DFT results

Crystal	System	Theory	Remark	Φ_bare [eV]
pristine Cu(100)	ordered monolayer of the phosphonic acid C8H19O3P (R-PO(OH)2 → RPO3H* + ½ H2, R = octyl), 5.26 molecules per nm², 2 per cell	optB88-vdW on rev-vdW-DF2 geometries	not checked against measurements; noisy by about 0.05 eV	4.84
pristine Mo(110)	ordered monolayer of the carboxylic acid C7H6O2 (R-COOH → RCOO* + ½ H2, R = phenyl), 4.09 molecules per nm², 2 per cell	r2SCAN+rVV10 on rev-vdW-DF2 geometries	not checked against measurements	4.77
clean TiN(100) surface	ordered monolayer of the phosphonic acid C12H27O3P (R-PO(OH)2 → RPO3H* + ½ H2, R = dodecyl), 3.2 molecules per nm², 2 per cell	optB88-vdW on rev-vdW-DF2 geometries	not checked against measurements; noisy by about 0.05 eV	3.19
pristine Co(0001)	ordered monolayer of the thiol C4H10S (R-SH → RS* + ½ H2, R = butyl), 4.76 molecules per nm², 1 per cell	optB88-vdW on rev-vdW-DF2 geometries	not checked against measurements; noisy by about 0.05 eV	5.23
pristine Ru(0001)	ordered monolayer of the alkyne C6H10 (R-C≡CH → RCC* + ½ H2, R = butyl), 4.54 molecules per nm², 2 per cell	optB88-vdW on rev-vdW-DF2 geometries	not checked against measurements; noisy by about 0.05 eV	5.32
pristine W(110)	ordered monolayer of the alkyne C12H5F17 (R-C≡CH → RCC* + ½ H2, R = 1H,1H,2H,2H-perfluorodecyl), 2.83 molecules per nm², 1 per cell	optB88-vdW on rev-vdW-DF2 geometries	not checked against measurements; noisy by about 0.05 eV	5.08